compound  space group  case  method  remark  result
CrNi5(10-10) slab  P-62m, No. 189  slab thickness = 14.7 Å  HSE06  doubtful  electron work function 3.96 eV
MgHf2S4  C2/m  (001) surface, 5.5 Å film  r2SCAN  -  electron work function 5.34 eV
ordered ScTe0.25Se0.75  Pmmm, No. 47  neutral Vac_Se center (site 1 of 2), 32-atom supercell  PBEsol  -  D(E) averaged from about 0.4 eV below to about 0.4 eV above E_F 0.664 states/eV per atom
1T-HfS2  P-3m1, No. 164  -  rev-vdW-DF2  -  ΔH_f -1.73 eV/atom
ordered PdTeSe0.5S0.5  P3m1, No. 156  two-dimensional crystal, layer count 3  HISS  doubtful  electron work function 6.51 eV
CaRuB  P4/nmm, No. 129  -  r2SCAN  -  ΔH_f -0.36 eV/atom
Sc4Ru3Fe  I4/mmm, No. 139  -  r2SCAN+rVV10  -  magnetic moment per atom 0.30 Bohr magnetons per atom
Zr4Ti4CuAg3  Cm, No. 8  -  r2SCAN  -  ΔH_f -0.06 eV/atom
Y3Fe2Ge7  P2/m, No. 10  neutral Vac_Fe center, 24-atom supercell  r2SCAN  -  mean radial shift ⟨Δr⟩ of the defect's first neighbours (negative if inward) -0.212 angstrom; maximum atomic displacement in the host lattice 0.272 angstrom
PbO  P212121  (100) surface, 7.9 Å film  LDA  -  EA 3.25 eV
Fe2Pd5  P-1  Mn substituting for Fe, 1 in 8  r2SCAN  -  substitutional energy -0.73 eV
half-Heusler TiIrAs  -  -  HSE06  doubtful: it includes the strain energy of another functional's geometry  ΔH_f -1.09 eV/atom
PdNiCu4  -  (110)-oriented film, ≈9 Å thick, Cu → Zn substitution at the outermost Cu sites  r2SCAN  doubtful  D(E) averaged from about 0.2 eV below to about 0.2 eV above E_F 0.350 states/eV per atom
InGaNAs(110) slab  Pmc21, No. 26  slab thickness = 16.4 Å  r2SCAN  -  specific surface energy 0.69 J/m2
CuGeP2  I-42d, No. 122  -  r2SCAN+D3(BJ)  -  D(E) averaged from about 0.2 eV below to about 0.2 eV above E_F 0.482 states/eV per atom
Co6NiSi7  C2/m, No. 12  neutral B_i center, 28-atom supercell  PBEsol  doubtful: the cells may differ in a second way, such as a distortion that only some of them made, so their differences needn't come from the stated change  D(E) averaged from about 0.4 eV below to about 0.4 eV above E_F 0.352 states/eV per atom; net μ_spin per cell 0.000 Bohr magnetons; maximum site-projected spin moment 0.000 Bohr magnetons